First-principles data

Formula & Symmetry & Method & Birefringence & Refractive index & experiment \\
\hline
orthorhombic ZnNaRbTe$_2$ & #66 & r2SCAN, of the electrons alone & 0.142 & 2.213 & - \\
fluoroperovskite CaTlF$_3$ & - & HSE06, of the electrons alone, at long wavelengths & 0.000 & 1.618 & - \\
rhombohedral YTlTe$_2$ & #166 & r2SCAN, of the electrons alone, at long wavelengths & 0.098 & 2.979 & - \\
N-phase sodium niobate & - & r2SCAN, of the electrons alone, at long wavelengths & 0.073 & 2.199 & - \\
monoclinic InTeBr & #14 & r2SCAN, of the electrons alone, at long wavelengths & 0.393 & 2.413 & - \\
monoclinic BiThO$_6$I & #14 & r2SCAN, of the electrons alone, at long wavelengths & 0.124 & 2.244 & - \\
monoclinic Pd$_2$CaI$_6$ & #12 & r2SCAN, of the electrons alone, at long wavelengths & 1.048 & 2.639 & - \\
monoclinic RbB$_2$F$_7$ & #8 & r2SCAN, of the electrons alone, at long wavelengths & 0.009 & 1.312 & - \\
LiPO3 & P64 & r2SCAN, of the electrons alone, at long wavelengths & 0.025 & 1.338 & - \\
triclinic TlAuCl$_4$ (thallium tetrachloroaurate) & #2 & r2SCAN, of the electrons alone, at long wavelengths & 0.539 & 2.109 & - \\
cinnabar mercury telluride & - & r2SCAN, of the electrons alone & 0.550 & 3.700 & HgTe (F-43m): refractive index = 3.7 \\
K3AlF6 & Fm-3m & r2SCAN, of the electrons alone, at long wavelengths & 0.000 & 1.386 & K3AlF6 (I41/a): refractive index = 1.377 (at 589 nm) \\
BiCdSe2I & C2/m & r2SCAN, of the electrons alone, at long wavelengths & 0.478 & 3.075 & - \\
rhombohedral BiB$_3$S$_6$ & #146 & r2SCAN, of the electrons alone, at long wavelengths & 0.522 & 2.324 & - \\
rhombohedral CdI$_2$ (cadmium iodide) & #166 & r2SCAN, of the electrons alone, at long wavelengths & 0.180 & 2.199 & CdI2 (phase not stated): size of the birefringence = 0.3 (single crystal, at 400 nm, approximate, uniaxial negative, near absorption threshold), refractive index = 2.7 (at 600 nm) \\
triclinic TlGe$_2$SbSe$_6$ & #1 & r2SCAN, of the electrons alone & 0.427 & 2.926 & - \\